Calculated properties

CuNi [P-6m2], superlattice with 1/1 periodicity by vdW-DF => calculated electronic band gap 0.00 eV
Mg4NiPdAl2 [P-3m1], 2 + 2 superlattice by HSE06 hybrid DFT (remark: doubtful: the k-mesh, or the interpolation on it, may be too coarse) => density of states within about 0.4 eV of the Fermi energy 0.267 states/eV per atom
ordered Hf0.5Zr0.25Ti0.25Si [Pm] by r2SCAN meta-GGA => length of lattice vector a 5.200 Å, b lattice parameter 3.742 Å, unit-cell edge length c 6.822 Å, calculated density 7.612 g/cc, mean nearest-neighbour (NN) spacing 2.556 Å, β (conventional cell) 90.56 deg
Ti4CrWAl2Ga2 [P2/m], superlattice with 2/2 periodicity by DFT (PBEsol) => ΔHf -0.22 eV atom⁻¹
ZrVPt4Ga2 [P-3m1], 2 + 2 superlattice by WC (remark: doubtful: it includes the strain energy of another functional's geometry) => ΔHf -0.72 eV atom⁻¹
TaMoC2 [P-6m2], superlattice with 1/1 periodicity by HSE06 hybrid DFT => calculated electronic band gap 0.00 eV
V4Cr [R-3m] by DFT-LDA (remark: doubtful: it includes the strain energy of another functional's geometry) => ΔHf -0.02 eV atom⁻¹
chalcopyrite MgSnSb2 by r2SCAN meta-GGA => ΔHf -0.22 eV atom⁻¹
MgYCuAs2 [P3m1] by DFT (PBEsol) => elastic modulus C44 38.36 GPa, highest Gamma-point phonon wavenumber of the calculated cell 319.5 cm^-1, Hill-averaged Poisson ratio 0.264, longitudinal acoustic velocity (polycrystalline average) 4.966 km s⁻¹, polycrystalline transverse sound velocity 2.814 km s⁻¹, elastic Debye temperature θD 342.7 K
ordered Ga2Se2Te0.5S0.5 [Imm2], superlattice with 1/1 periodicity by HSE06 hybrid DFT => ΔHf -0.67 eV atom⁻¹
ordered Ta0.5Nb0.5Mo4 [P4/n], superlattice with 2/2 periodicity by DFT (PBEsol) => ΔHf -0.09 eV atom⁻¹
USbSe [P4/nmm] by DFT (PBEsol) => density of states within about 0.4 eV of the Fermi energy 1.887 states/eV per atom, spin polarization ratio near the Fermi energy 83.73 %, maximum site-projected spin moment 2.233 Bohr magnetons [experimental value: ordered moment = 1.5 μB (ZrSiS type, for U)]
Ni3GaTe2, isolated sheet by r2SCAN+rVV10 => ΔHf -0.25 eV atom⁻¹
silicon disulfide (SiS2), isolated sheet by HSE06+D3 => calculated smallest valence-to-conduction band gap at the same k-point 2.993 eV
Pb2SeS [P4/mmm], 3 + 3 superlattice by HSE06 hybrid DFT => atomic volume 28.0 A^3/atom
Ti4Ir [I4/m] by r2SCAN meta-GGA => density of states within about 0.4 eV of the Fermi energy 1.182 states/eV per atom